DFT results

Task: estimate the r²SCAN result for C replacing Si at the (101) twin boundary of C54-type TiSi2 (areal solute density 1.24 atoms/nm², lattice parameters ordered a < b < c) (remark: not checked against measurements).
Answer: ΔE_seg, most stable site, referenced to the like site in bulk TiSi2 (negative for binding) -1.58 eV